DFT results

We ran r2SCAN+rVV10 on NbCl₅ on a distorted clean cubic TaN(100) surface (molecularly adsorbed at 0.65 per nm²) (remark: distant slab atoms move, so it may depend on the cell's size; the thin slab distorts; the surface is metastable, as it has a lower form) and found that its shortest interfacial Nb-Ta bond, adsorbate Nb to substrate Ta is 2.82 Å, its shortest interfacial Cl-Ta bond, adsorbate Cl to substrate Ta is 2.42 Å, its shortest interfacial Nb-N bond, adsorbate Nb to substrate N is 2.26 Å and its largest Nb-Cl bond length change, adsorbed minus free molecule is 0.270 Å.